Simulation summary

When the initial uptake of tetrakis(dimethylamido)hafnium after the inhibitor bis(dimethylamino)dimethylsilane (100 Pa; a layer with a one-molecule gap in each cell wherever it stays) on bare W(110) vs. β-Si$_{3}$N$_{4}$(0001) (6.0 nm⁻² OH, 6.0 nm⁻² NH) (10 Pa precursor partial pressure) is calculated with transition-state theory on r²SCAN+rVV10 (no better than guessing on published processes) (remark: this method missed its lab check on sticking probabilities; first steps on ideal surfaces, not a film's selectivity; the slab has a lower form; this approach missed its lab check on selectivity; uptake on W(110) may be too high; uptake on hydroxylated Si3N4 may be too high), the log₁₀(r(W(110))/r(hydroxylated Si$_{3}$N$_{4}$)), T = 150 °C is 0.0, the log₁₀(r(W(110))/r(hydroxylated Si$_{3}$N$_{4}$)), T = 250 °C is 0.0 and the log₁₀(r(W(110))/r(hydroxylated Si$_{3}$N$_{4}$)), T = 350 °C is 0.1.